MACE-MPA-0 (machine-learned potential) predicts that monoclinic ordered Mg0.5Hg0.5PbSSe in No. 10 (remark: doubtful: the cell and its end members may not have kept one structure) has a mixing enthalpy with respect to P2/m MgPbSSe and P2/m HgPbSSe of 29.00 meV per atom.